Calculated properties

thallium gallium diselenide (I4/mcm) by HSE06+D3 => magnetic moment 0.00 μB per atom
Ir2Pt3Al2P (P-42m) by PBE => volume 14.9 Å³ per atom
NaCuThTeS2 (Cmcm) by r2SCAN => density 5.29 g/cm³, energy above competing phases 36 meV/atom, cohesive energy 4.62 eV/atom
Ba2BiNbO6 (R-3) by r2SCAN => density 7.08 g/cm³, energy above competing phases 22 meV/atom, cohesive energy 5.68 eV/atom
TlEr2In3O9 (P63cm) by r2SCAN => density 8.23 g/cm³, energy above competing phases 47 meV/atom
Hf2Pd (I4/mmm) by r2SCAN+rVV10 => formation energy -0.52 eV per atom
LiCoSi4 (I4/mcm) by phonons alone in PBEsol, at 300 K => mean free path of electrons at 300 K 22.3 nm
Si3P2 (C2/m) by r2SCAN => formation energy -0.11 eV per atom
Li5Mg3Pd5Ge5 (R3m) by r2SCAN, from the optical spectrum => plasma energy of the free electrons 6.16 eV
CuInSi2As4 (I-4) by r2SCAN => electronic permittivity 13.42
MoRuGe (F-43m) by HSE06 => calculated least direct gap 0.82 eV
AgGaTeSe (Pna21) by r2SCAN+rVV10 => hole mass in the heaviest direction 1.81 mₑ, holes' distance to the next band at their edge 0.04 eV, electrons' least distance to the next band, among the states near their edge 0.87 eV, holes' least distance to the next band, among the states near their edge 0.01 eV, distance from the electrons' edge to the other spin's 0.00 eV, distance from the holes' edge to the other spin's 0.00 eV
NaSnP (P63mc) by rev-vdW-DF2 => density 3.74 g/cm³, energy above competing phases -40 meV/atom
LiBaIn4 (Pmma) by r2SCAN => width of the hyperbolic range of photon energy 0.00 eV, chroma C* 2, lightness L* 88, redness a* 0.00, yellowness b* -1, least plasma energy over polarisations 2.73 eV
LiAuGa (P63/mmc) by PBEsol, quasi-harmonic to first order => mean linear thermal expansion at 300 K by PBEsol 20.8 10⁻⁶/K, mean Grüneisen parameter at 300 K by PBEsol 1.92, thermal pressure coefficient at 300 K by PBEsol 4.72 MPa/K
Tl2SrCl4 (I4/mmm), gap: HSE06, wavelength: 589, thickness: 500 by r2SCAN+rVV10 with independent particles and HSE06's gap => electronic permittivity by independent particles 4.00